Calculated properties

According to RPBE//rev-vdW-DF2, CH3CH2I* → CH3CHI* + H* on ethylbenzene-precovered Ru(0001) (1.3 molecules/nm²) (1.59 nm² cell, PhEt: ethylbenzene) (remark: any barrier to entering the layer is left out; further bonds break past the saddle; the top lies below the separated reactants or products) has an apparent activation energy relative to the gas-phase reactant of 1.24 eV.